* reaction [NbF$_4$(OH)(H$_2$O)](aq) ⇌ [NbOF$_4$(H$_2$O)]⁻(aq) + H⁺(aq): ωB97M-V/C-PCM//B3LYP-D4 with no outer waters and a literature proton hydration energy (remark: the same calculation in ωB97M-V/SMD missed its lab check) pK_a at 25 °C -8.3
* the aqueous equilibrium [Zn(OH)(H2O)5]⁺ ⇌ [Zn(OH)2(H2O)3] + H2O + H⁺: ωB97M-V/C-PCM//B3LYP-D4 with no outer waters and a literature proton hydration energy (remark: the same calculation in ωB97M-V/SMD missed its lab check) pK_a at 25 °C 7.4
* Ag(C$_3$H$_4$N$_2$)(H$_2$O)$_3$+ = Ag(C$_3$H$_4$N$_2$)(OH) + 2 H$_2$O + H+ (aqueous), ligand, in any protonation state: pyrazole: ωB97M-V/SMD//B3LYP-D4 with no outer waters and a literature proton hydration energy (remark: this method missed its lab check; the method's mean absolute error on like measurements is 4.1 log units) pK_a at 25 °C 7.4, standard Gibbs free energy of reaction at 25 °C 42.3 kJ/mol
* ionization of [Ru(H$_2$PO$_4$)(H$_2$O)$_5$]²⁺ in water to H⁺ and the conjugate base [Ru(HPO$_4$)(H$_2$O)$_5$]⁺, ligand, in any protonation state: phosphate: PBE0-D3(BJ)/SMD//B3LYP-D4 with no outer waters and a literature proton hydration energy (remark: the same calculation in ωB97M-V/SMD missed its lab check; the method's mean absolute error on like measurements is 4.1 log units) pK_a at 25 °C -2.2
* dissociation of [Zn(H$_2$PO$_4$)(H$_2$O)$_5$]⁺ into [Zn(HPO$_4$)(H$_2$O)$_5$] and H⁺ in aqueous solution, ligand, in any protonation state: phosphate: LC-ωPBE-D3(BJ)/SMD//B3LYP-D4 with no outer waters and a literature proton hydration energy (remark: the same calculation in ωB97M-V/SMD missed its lab check; the method's mean absolute error on like measurements is 4.1 log units) pK_a at 25 °C 5.6
* the aqueous equilibrium [VO2(C3H4O4)(H2O)3]⁺ ⇌ [VO(C3H2O4)(OH)(H2O)2] + H2O + H⁺, ligand, in any protonation state: malonate: DLPNO-CCSD(T)/CBS//B3LYP-D4 plus ωB97M-V/SMD solvation with no outer waters and a literature proton hydration energy (remark: the same calculation in ωB97M-V/SMD missed its lab check; the method's mean absolute error on like measurements is 4.4 log units) pK_a at 25 °C -0.5
* acid dissociation [WOF$_4$(OH)]⁻ ⇌ [WO$_2$F$_4$]²⁻ + H⁺ in aqueous solution: ωB97M-V/SMD//B3LYP-D4 with 12 explicit outer waters (remark: this method missed its lab check; the method's mean absolute error on like measurements is 1.6 log units) pK_a at 25 °C -2.1, standard Gibbs free energy of reaction at 25 °C -11.9 kJ/mol
* equilibrium [WO$_2$(C$_4$H$_4$O$_6$)(OH)]⁻(aq) + H$_2$O ⇌ [WO$_2$(C$_4$H$_3$O$_6$)(OH)(H$_2$O)]²⁻(aq) + H⁺(aq), ligand, in any protonation state: L-tartrate: ωB97M-V/SMD//B3LYP-D4 with 12 explicit outer waters (remark: this method missed its lab check; the method's mean absolute error on like measurements is 1.6 log units) pK_a at 25 °C 3.1, standard Gibbs free energy of reaction at 25 °C 17.9 kJ/mol
* acid dissociation [Ni(C$_6$H$_5$O$_7$)(H$_2$O)$_3$]⁻ ⇌ [Ni(C$_6$H$_5$O$_7$)(OH)(H$_2$O)$_2$]²⁻ + H⁺ in aqueous solution, ligand, in any protonation state: citrate: ωB97M-V/SMD//B3LYP-D4 with no outer waters and a literature proton hydration energy (remark: this method missed its lab check; the method's mean absolute error on like measurements is 4.1 log units) pK_a at 25 °C 13.3, standard Gibbs free energy of reaction at 25 °C 75.9 kJ/mol
* the aqueous equilibrium [Sn(C3H4N2)(H2O)3]²⁺ ⇌ [Sn(C3H4N2)(OH)(H2O)2]⁺ + H⁺, ligand, in any protonation state: pyrazole: ωB97M-V/SMD//B3LYP-D4 with no outer waters and a literature proton hydration energy (remark: this method missed its lab check; the method's mean absolute error on like measurements is 4.1 log units) pK_a at 25 °C -2.1, standard Gibbs free energy of reaction at 25 °C -12.1 kJ/mol
* equilibrium [GeF(OH)$_4$]⁻(aq) + H$_2$O ⇌ [GeF(OH)$_5$]²⁻(aq) + H⁺(aq): PBE0-D3(BJ)/SMD//B3LYP-D4 with 12 explicit outer waters (remark: the same calculation in ωB97M-V/SMD missed its lab check; the method's mean absolute error on like measurements is 2.2 log units) pK_a at 25 °C 11.3
* dissociation of [In(SO$_4$)(H$_2$O)$_5$]⁺ into [In(SO$_4$)(OH)(H$_2$O)$_4$] and H⁺ in aqueous solution, ligand, in any protonation state: sulfate: ωB97M-V/C-PCM//B3LYP-D4 with no outer waters and a literature proton hydration energy (remark: the same calculation in ωB97M-V/SMD missed its lab check) pK_a at 25 °C -4.8
* reaction [MoOCl(OH)$_2$(H$_2$O)$_2$](aq) ⇌ [MoOCl(OH)$_3$(H$_2$O)]⁻(aq) + H⁺(aq): ωB97M-V/SMD//B3LYP-D4 with no outer waters and a literature proton hydration energy (remark: this method missed its lab check; the method's mean absolute error on like measurements is 4.1 log units) pK_a at 25 °C 1.8, standard Gibbs free energy of reaction at 25 °C 10.2 kJ/mol
* reaction [Hf(HO$_2$)(OH)$_3$(H$_2$O)$_2$](aq) ⇌ [Hf(O$_2$)(OH)$_3$(H$_2$O)$_2$]⁻(aq) + H⁺(aq), ligand, in any protonation state: peroxide: DLPNO-CCSD(T)/CBS//B3LYP-D4 plus ωB97M-V/SMD solvation with no outer waters and a literature proton hydration energy (remark: the same calculation in ωB97M-V/SMD missed its lab check; the method's mean absolute error on like measurements is 4.4 log units) pK_a at 25 °C 5.8
* solution-phase equilibrium [Hf(OH)$_3$(H$_2$O)$_4$]⁺ ⇄ [Hf(OH)$_4$(H$_2$O)$_2$] + H⁺ + H$_2$O (solvent: water): ωB97M-V/SMD//B3LYP-D4 with 12 explicit outer waters (remark: this method missed its lab check; the method's mean absolute error on like measurements is 1.6 log units) pK_a at 25 °C 6.0, standard Gibbs free energy of reaction at 25 °C 34.3 kJ/mol
* acid dissociation [BF(OH)$_3$]⁻ ⇌ [BOF(OH)$_2$]²⁻ + H⁺ in aqueous solution: ωB97M-V/SMD//B3LYP-D4 with 12 explicit outer waters plus a DLPNO-CCSD(T) correction found without them (remark: the same calculation in ωB97M-V/SMD missed its lab check; the method's mean absolute error on like measurements is 1.9 log units) pK_a at 25 °C 18.7